[HSE06] α-germanium selenide, antimony atom occupying a selenium lattice site (Sb_Se) (remark: may be too deep; not checked against measurements): transition level above valence band (0/-1) = 0.29 eV, transition level below conduction band (0/-1) = 1.08 eV